Computed values

| Compound | Case | Theory | Remark | Migration barrier (in all three dimensions) [eV] |
|---|---|---|---|---|
| 3C-silicon carbide | Be diffusing interstitially, charge state +2 | RPA+ on r2SCAN's orbitals | this method missed its lab check | 2.62 |